Calculated properties

* Zr2Fe3Si (P63/mmc), (21-30) surface: r2SCAN surface energy 2.4 J/m2
* Zr2N2S (P-3m1), (01-13) surface: r2SCAN surface energy 1.3 J/m2